Simulation summary

| compound | space group | system | functional | remark | result |
|---|---|---|---|---|---|
| Mg2Ni10AsP3 | C2, #5 | - | PET-OMat-S (machine-learned potential) | - | bulk modulus B0 145 GPa |
| (100)-oriented BaCaCdAs2 surface | Cmc21, #36 | 6.6 Å slab | HISS | - | theoretical band-gap energy 1.11 eV |
| (101)-oriented La2Pd2Ge surface | P4/mbm, #127 | 10.6 Å slab | vdW-DF3-opt1 | doubtful: it includes the strain energy of another functional's geometry | surface energy 1.17 J/m² |
| (0001)-oriented Pt4Ag surface | R-3m, #166 | 11.6 Å slab | optPBE-vdW | - | WF 6.00 eV |
| zinc-blende aluminum phosphide | - | tellurium incorporated on the aluminum sublattice, 6.25% Te substitution | DFT (PBEsol) | doubtful | net magnetic moment of the simulation cell (spin only) 0.322 Bohr magnetons; maximum spin magnetic moment on a single atom 0.038 Bohr magnetons |
| CoPt2Ni3 | P3m1 | - | DFT (PBEsol) | - | softest optical mode frequency at q = 0 (negative if unstable) 50.99 1/cm |
| ScHf3Te8 | C2/m, #12 | neutral nitrogen interstitial, simulation box of 24 atoms | optB88-vdW | - | electronic density of states near the Fermi level (within about 0.4 eV) 0.385 states/eV per atom |
| ZrTi4NbN6 | P2/m, #10 | neutral titanium vacancy (site 1 of 2), vs. pure elements, 24 atoms/cell | vdW-DF-cx | doubtful: it includes the strain energy of another functional's geometry | defect formation energy 3.34 eV |
| Cd2Zn3Se2Te3 | Cm, #8 | - | r2SCAN meta-GGA | - | lattice constant a 14.28 angstrom; b lattice parameter 4.330 angstrom; cell parameter along the c axis 10.58 angstrom; conventional unit cell angle β 119.0 deg |
| NiZnGeO4 | Cmcm | S substituting for O (2-fold site), 1 in 16 | DFT (PBEsol) | not the ground state | net magnetic moment of the simulation cell (spin only) 8 Bohr magnetons; maximum spin magnetic moment on a single atom 1.583 Bohr magnetons |
| CrPt6In | P4/mmm, #123 | manganese incorporated on the chromium sublattice, 1 out of 4 | r2SCAN meta-GGA | - | electronic density of states near the Fermi level (within about 0.4 eV) 0.825 states/eV per atom; DOS spin polarization near EF 32.05 %; net magnetic moment of the simulation cell (spin only) 13.39 Bohr magnetons; maximum spin magnetic moment on a single atom 4.179 Bohr magnetons |
| (11-20)-oriented Ni2CuAl4 surface | R3m, #160 | 5.5 Å slab | r2SCAN meta-GGA | - | WF 4.43 eV |
| InAl3N3P | P3m1 | As substituting for P, 1 in 4 | mBEEF | - | electronic density of states near the Fermi level (within about 0.4 eV) 0.067 states/eV per atom |
| Zr2B | R-3m, #166 | carbon incorporated on the boron sublattice, 1 out of 8 | BEEF-vdW | - | electronic density of states near the Fermi level (within about 0.4 eV) 0.711 states/eV per atom |
| Li2SrAg2P2 | R-3m | S substituting for P, 1 in 8 | r2SCAN+SOC | - | substitutional energy -0.44 eV |
| Rh3Ga2Al2 | R-3m | (0001) surface, 13.5 Å film | r2SCAN+SOC | - | WF 4.76 eV |
| Hf2TiNi4Ge4 | Immm, #71 | neutral antisite germanium on the nickel sublattice, vs. pure elements, 33 atoms/cell | r2SCAN+rVV10 | doubtful: it includes the strain energy of another functional's geometry | defect formation energy 2.44 eV |
| AgCuZn2 | R-3m | (11-20) surface, 8.2 Å film | DFT (PBEsol) | - | theoretical band-gap energy 0.00 eV |
| MgScNiCu | F-43m | (110) surface, 4.4 Å film | HSE06 hybrid DFT | - | WF 3.23 eV |
| AuCu2 | I41/amd | - | EAM (force field) | - | volume per atom 13.3 Å3/atom |
| corundum-type Ti2O3 | R-3c | Si substituting for O, 1 in 24 | HSE06 hybrid DFT | - | electronic density of states near the Fermi level (within about 0.4 eV) 0.038 states/eV per atom |
| Sc2GaSn3 | I41/amd | (001) surface, 15.1 Å film | r2SCAN+D3(BJ) | - | WF 4.11 eV |
| WPt9In2 | P4/mmm | neutral In vacancy, 24-atom cell | r2SCAN+SOC | - | electronic density of states near the Fermi level (within about 0.4 eV) 0.633 states/eV per atom |
| In2Ga2S5Se | C2 | (100) surface, 9.3 Å film | DFT-LDA | doubtful: the cells may differ in a second way, such as a distortion that only some of them made, so their differences needn't come from the stated change | ionization energy 6.24 eV |